Computed values

S_Cl in a sheet of WO2Cl2 (x_S = 12.5%) was studied in GGA-PBEsol (remark: doubtful), where its ionization potential equals 6.92 eV.
A (001)-oriented film of CsAuTe (thickness ~14 Å, Na replacing the outermost Cs atoms) was studied in HSE06, where its ionization potential equals 5.00 eV.
The (100) surface of KMnCl3 (P4/mbm) (10.3 Å film) was studied in BEEF-vdW (remark: not the ground state), where its ionization potential equals 5.80 eV.
Within r2SCAN-L, the (0 0 1) surface plane of low cristobalite (SiO2) (7.0 Å slab) is found to have an ionization potential of 8.03 eV. Experimentally, SiO2 (amorphous) has an ionisation energy of 9.4 eV.
the (11-20) CaAlAsO surface (P63mc) (7.8 Å slab) was studied in r2SCAN+D3(BJ), where its ionization potential equals 4.93 eV.
Pt_Se^0 (next to 2 Pt and 1 Te) in a sheet of PtTeSe4 (supercell size: 36 atoms) was studied in SG4 (remark: doubtful), where its ionization potential equals 4.90 eV.
Within GGA-PBEsol, the (010) surface of MgCu2SiSe3Te (Cm) (16.3 Å film) is found to have an ionization potential of 5.46 eV.
Within r²SCAN, the (1 0 0) Ba2PbF6 surface (Immm) (6.4 Å slab) is found to have an ionization potential of 5.91 eV.
A 2D slab of Li2PdBr6 (P-31m) (1L nanosheet) was studied in HSEsol, where its ionization potential equals 7.88 eV.
the (0 1 0) SrV2O6 surface (C2/m) (3.6 Å slab) was studied in MS0, where its ionization potential equals 7.13 eV.
Within HSE12s, the (11-20) surface of In2Al2NP3 (P3m1) (3.8 Å film) is found to have an ionization potential of 6.26 eV.
A (110)-oriented film of Ca3SnSe4 (roughly 12 Å in thickness, a {100} face of the cubic parent, outermost calcium substituted with zinc) was studied in GGA-PBEsol, where its ionization potential equals 5.16 eV.
Within GGA-PBEsol, the (11-20) ordered In0.25Al0.75P0.5Sb0.5 surface (R3m) (10.5 Å slab) is found to have an ionization potential of 5.06 eV.
The (001) surface of Na2AgCl3 (Immm) (11.7 Å film) was studied in GGA-PBEsol, where its ionization potential equals 4.86 eV.
The (010) surface of SrS2 (C2/c) (4.5 Å film) was studied in r²SCAN, where its ionization potential equals 5.20 eV.
Within rVV10, a 2D slab of ordered Hf0.5Zr0.5S1.5Se0.5 (C2/m) (1L nanosheet) is found to have an ionization potential of 6.18 eV.
Within r²SCAN, the (1 0 0) Na3LiWO5 surface (P-1) (10.4 Å slab) is found to have an ionization potential of 3.48 eV.
The (010) surface of Rb2ZrCl4Br2 (C2/m) (3.6 Å film) was studied in r²SCAN, where its ionization potential equals 7.14 eV.
Within rMS-RPBEl, the (11-20) RbNaTeBr6 surface (P312) (11.0 Å slab) is found to have an ionization potential of 5.91 eV.
Within LDA, a (11-20)-oriented film of KCuCl2 (~10 Å thick, indexed on the ordered crystal's axes, outermost K replaced by Na) is found to have an ionization potential of 5.94 eV.
the (0 0 1) ZnMoO4 surface (P2/c) (9.7 Å slab) was studied in GGA-PBEsol, where its ionization potential equals 7.74 eV.
Within HISS, the (0 0 1) Ag2SeO4 surface (Fddd) (15.7 Å slab) is found to have an ionization potential of 7.99 eV.
Within LDA, a 2D slab of GaAlS3 (Cmc21) (1L nanosheet) is found to have an ionization potential of 6.93 eV.
Within r2SCAN+D3(BJ), a sheet of Mo2SSeTe2 (Cm) (2 layers) (remark: doubtful) is found to have an ionization potential of 5.21 eV.